First-principles data

Compound	Symmetry	System	Functional	Result
ordered In$_{0.5}$Ga$_{0.5}$N	P3m1, #156	(11-20) slab, 8.4 Å thick	PBEsol	electron affinity 4.7 eV
Cd2HgS3	Cmc21	-	PBE	energy of mixing from CdS and HgS in the P63mc structure 2.879 meV/atom
TiMoGe2Si2	F222	(110) surface, 6.3 Å film	PBE	mean distance to the nearest neighbour 2.515 Å; distance between the film's outermost nuclei 5.819 Å; shortest distance between two atoms 2.481 Å
IrPt$_{3}$Ag$_{4}$	P-6m2, #187	-	PET-OMat-S (machine-learned potential)	shear modulus (Hill average) 57.11 GPa; Young's modulus (Hill average) 153.9 GPa; elastic constant C11 303.1 GPa; elastic constant C12 129.2 GPa; elastic constant C13 97.89 GPa; elastic constant C33 263.1 GPa